DFT results

HfAgZn, (112̄0) slab, about 9 Å thick, with Au for the outermost Ag / PBEsol / near-Fermi-level density of states (DOS, window half-width ≈ 0.2 eV) 0.951 states/eV per atom
AgCu2 (P3112), (11-20) surface, 8.4 Å film / AM05 / near-Fermi-level density of states (DOS, window half-width ≈ 0.2 eV) 0.263 states/eV per atom
orthorhombic Hf₂N(001) surface (Pnnm), 6.4 Å film / HISS+SOC / near-Fermi-level density of states (DOS, window half-width ≈ 0.2 eV) 0.569 states/eV per atom
AuSn2Bi (R-3m) / rMS-RPBEl / near-Fermi-level density of states (DOS, window half-width ≈ 0.2 eV) 0.509 states/eV per atom / Fermi velocity averaged over the Fermi surface 9.359 10⁵ m/s
YSc2ZrSb2 (I4mm) / HSE12s / near-Fermi-level density of states (DOS, window half-width ≈ 0.2 eV) 0.664 states/eV per atom
D019 Fe₃Ge(101̄0) surface, 4.4 Å film / PBEsol / near-Fermi-level density of states (DOS, window half-width ≈ 0.2 eV) 1.065 states/eV per atom / spin polarization P close to the Fermi level -41.91 % / highest spin moment of any atom 2.371 μB
HfTiNi2 (R-3m) / r2SCAN / near-Fermi-level density of states (DOS, window half-width ≈ 0.2 eV) 0.620 states/eV per atom / Fermi velocity averaged over the Fermi surface 2.530 10⁵ m/s
rock-salt SnAs(110) surface, 4.0 Å film / r2SCAN / near-Fermi-level density of states (DOS, window half-width ≈ 0.2 eV) 0.734 states/eV per atom